First-principles data

MoO2Cl2 adsorption on the pristine WC(0001) slab with W termination, molecular adsorbate, areal density 1.14 nm⁻² / rev-vdW-DF2 (remark: the same calculation in r2SCAN+rVV10 missed its lab check; partly dissociated, with a bond stretched by over 18%; at best metastable, as a reacted form is lower in r2SCAN+rVV10) / adsorption energy (negative if bound): -4.11 eV
Ga-Zn-O in the amorphous phase (Ga:Zn at. ratio 2:1), O atom (of a hydroxyl; neighbours Ga at 1.88 Å (which has 4 O), Ga at 1.93 Å (5 O); H at 0.973 Å; 0.97 Å from the defect) at interstitial H (charge +1; as a hydroxyl; nearest metals Ga at 2.5 Å, Ga at 2.6 Å, Ga at 2.7 Å, Zn at 2.9 Å and Ga at 2.9 Å) / HSE06 ΔSCF on r2SCAN geometries (remark: a learned potential made the glass; includes a lasting rearrangement of the glass; without the cell's charged background, about 0.2 eV higher per unit of positive charge) / core-level O 1s binding-energy shift (relative to its element's mean in the defect-free film): 1.63 eV
interstitial H in amorphous In-Ti oxide (In:Ti = 5:1), 155-atom sample no. 1, Fermi level at the conduction band minimum, against ½H2 / r2SCAN (remark: a learned potential made the glass; not checked against measurements; includes a lasting rearrangement of the glass) / formation energy at the most stable site (charge -1, as a hydroxyl beside two trapped electrons): -0.30 eV
Si dangling bond with three N back-bonds plus an added H atom near the interface between Si3N4 and the polar faces of GaN, interface 2, GaN (000-1) (N face)/amorphous Si3N4, d = 1.0 Å into the Si3N4 / HSE06 (remark: one site in one model; a lower structure may be missing; not checked against measurements) / binding energy (positive if bound) relative to interstitial H 1.8 Å into the amorphous Si3N4 (Fermi level at the CBM of GaN): 1.35 eV
OH-terminated α-cristobalite SiO2(101) with 4.9 OH nm⁻² as single silanols, reaction O-Al(NMe2)2* + NH3 → O-Al(NH2)(NMe2)* + HNMe2 (co-reactant's ligand exchange; following O-H* + Al(NMe2)3 → O-Al(NMe2)2* + HNMe2; the grafted Al is bonded to one O and one OH of the surface), 1.63 nm² supercell / HSE06-D3(BJ)//r2SCAN+rVV10 with a ωB97M-V cluster correction (remark: not checked against measurements) / reaction energy (from the separated reactants to the separated products): 0.78 eV / reaction energy (from the separated reactants to the adsorbed products, before desorption): -1.12 eV / desorption energy of the gaseous product: 1.90 eV
EtSH adsorbed on Ge(111), with one H on each top Ge atom, molecular adsorbate, areal density 0.80 nm⁻² / HSE06-D3//r2SCAN+rVV10 (remark: not checked against measurements) / adsorption energy (negative if bound): -0.35 eV
reaction of TiH2Cl2 with H2 to form TiH3Cl and HCl in the gas phase / collision-limit rate theory on ωB97M-V//ωB97X-D3(BJ) (remark: this method missed its lab check on rates; no saddle was found, and the real rate may be far lower) / log10 of an upper bound on the rate constant in cm³ molecule⁻¹ s⁻¹ (100 °C, high-pressure limit): -34.9 / log10 of an upper bound on the rate constant in cm³ molecule⁻¹ s⁻¹ (200 °C, high-pressure limit): -29.3 / log10 of an upper bound on the rate constant in cm³ molecule⁻¹ s⁻¹ (300 °C, high-pressure limit): -25.6 / log10 of an upper bound on the rate constant in cm³ molecule⁻¹ s⁻¹ (400 °C, high-pressure limit): -23.0
Sc2O3 (amorphous), one Kr atom, at one cell's bottleneck, in a ring of 5 Sc and 5 O atoms, centred 0.7 Å from the nearest atom of the undisturbed glass, closest contact Kr to Sc 2.52 Å / r2SCAN+rVV10 (remark: a learned potential made the glass; bonds of the glass change; counted from a lower form of the glass; one of the path's saddles is unconfirmed, so the barrier may be too low; a lower path may be missing) / length of the hop over the barrier: 3.0 Å / largest net move of an atom of the glass in the hop over the barrier: 2.2 Å / barrier of that single hop from its shallower side (at coarser settings): 0.03 eV / barrier of that single hop from its deeper side (at coarser settings): 3.41 eV
monoclinic HfO2, (Al_Hf + Cu_i) complex, charge +1, spin 1/2, about C1 symmetry, nucleus: Hf with 7 O at 2.04 to 2.22 Å, 3.88 Å from the atom with the most spin / HSE06 (remark: hardly checked against measurements for such a metal; the isotropic part lacks core polarization) / isotropic ¹⁷⁷Hf hyperfine coupling a: 3.08 MHz / axial ¹⁷⁷Hf hyperfine coupling b (A∥ = a + 2b): 0.73 MHz
hexagonal La2O3, (Si_La + Zr_La) complex, in the q = +2 charge state / r2SCAN / Bader charge of O (one atom 3.8 Å from the defect's centre): -1.39 e / Bader charge of La (one atom 4.9 Å from the defect's centre): 2.09 e / Bader charge of O (one atom 5.0 Å from the defect's centre): -1.35 e / Bader charge of La (one atom 5.1 Å from the defect's centre): 2.10 e / Bader charge of O (one atom 5.3 Å from the defect's centre): -1.39 e
amorphous In-Ga-Zn oxide (In:Ga:Zn = 1:1:2), O atom (of a hydroxyl; neighbours Zn at 1.94 Å (which has 4 O), Zn at 2.07 Å (4 O), In at 2.30 Å (6 O); H at 0.985 Å; 0.99 Å from the defect) at an O vacancy holding two H (charge +2; as one H on metal and a hydroxyl; the missing O was bonded to 2 In and 2 Zn; nearest metals Zn at 1.9 Å, In at 2.2 Å, In at 2.5 Å, Zn at 2.6 Å and Ga at 3.3 Å) / r2SCAN ΔSCF (remark: a learned potential made the glass; without the cell's charged background, about 0.2 eV higher per unit of positive charge) / core-level O 1s binding-energy shift (relative to its element's mean in the defect-free film): 1.70 eV
In-Ga-O in the amorphous phase (In:Ga at. ratio 2:1), O atom (bonded to 4 In; 3.04 Å from the defect) at an O vacancy (charge 0; the missing O was bonded to 2 In and 1 Ga; nearest metals Ga at 1.6 Å, In at 1.9 Å, In at 2.6 Å, Ga at 3.1 Å and In at 3.6 Å) / LAK on r2SCAN geometries (remark: such values missed their lab check; a learned potential made the glass) / quadrupole coupling C_Q of ¹⁷O: 2.02 MHz
m-ZrO2, vanadium dopant on a zirconium site, charge 0, spin 1/2, about C1 symmetry, nucleus: V with 6 O at 1.76 to 2.35 Å, part of the defect and with the most spin / HSE06 / net spin on the atom (in its Voronoi cell): 1.005 electrons / net s spin on the atom (in its PAW sphere): 0.007 electrons / net p spin on the atom (in its PAW sphere): 0.007 electrons / net d spin on the atom (in its PAW sphere): 0.984 electrons
CH2CN_ads → CHCN_ads + H_ads on aluminum-terminated NiAl(100) / optB88-vdW//rev-vdW-DF2 (remark: not checked against measurements) / reaction energy (each species adsorbed separately): 0.25 eV
monoclinic (P21/c) HfO2 with Ba on 6.25% of the cation sites and compensating vacancies on 3.12% of the O sites, clamped to the polar phase's (111) plane at 0% biaxial strain, in its own lowest orientation, one quasi-random Hf30Ba2O62 cell / PBEsol (remark: not checked against measurements; the monoclinic phase is strongly distorted) / shortest edge of the pseudocubic cell: 5.078 Å / middle edge of the pseudocubic cell: 5.182 Å / longest edge of the pseudocubic cell: 5.394 Å
a stack of MoSe2, WSe2 and MoSe2 (bottom to top) in AbA BcB CbC stacking, sites lettered from the bottom, anions in capitals, strained to a common lattice / optB86b-vdW (remark: not checked against measurements; sensitive to the choice of valence shells) / interlayer binding energy (per interface): 25.01 meV/Å²